First-principles data

The reaction O-Si(OEt)3* + H → O-Si(OEt)2(OCHMe)* + H2 (hydrogen abstraction by a radical; following O-H* + Si(OEt)4 → O-Si(OEt)3* + EtOH; the grafted Si is bonded to one O of the surface) on α-cristobalite SiO₂(101) at a hydroxyl coverage of 4.9 nm⁻² (one OH per silanol Si) (in-plane supercell area of 1.63 nm²) was studied in HSE06-D3(BJ)//r²SCAN+rVV10 with a CCSD(T) cluster correction (remark: not checked against measurements; no other adsorption site was searched), where its E_ads before reaction (negative = bound) equals 0.06 eV.
The reaction Si-H* + Mo(NtBu)2(NMe2)2 → Si-Mo(NtBu)2(NMe2)* + HNMe2 (ligand exchange on a hydrogen-ended surface) on Si(100)-(2×1), with one H on each dimer atom (1.18 nm² cell) was studied in HSE06-D3(BJ)//r²SCAN+rVV10 (remark: not checked against measurements), where its reactant adsorption energy (negative if bound) equals -0.92 eV and its E_rxn (separated products vs. separated reactants) equals -0.85 eV.